DFT results

Compound  Space group  System  Method  Result
Cr-Ni-Ga compound CrNi<sub>8</sub>Ga  P4/m  -  r²SCAN+rVV10  largest atomic moment 2.36 μB; magnetisation 0.64 T; size of the spin polarisation at Fermi level 36 %; lead of parallel spins over the best other order 39.1 meV per magnetic atom
zinc beryllium oxide (Zn<sub>2</sub>BeO<sub>3</sub>)  Cc  -  PBE  net magnetic moment 0.00 μB/atom
Th-Ir compound ThIr  Cmcm  -  r²SCAN  density 15.02 g/cm³; cohesive energy 7.62 eV/atom; states at Fermi level 0.586 per eV per atom
Pd-Ag-Cd compound Pd<sub>3</sub>AgCd<sub>4</sub>  P4/mmm  no spin  r²SCAN  calculated band gap 0.00 eV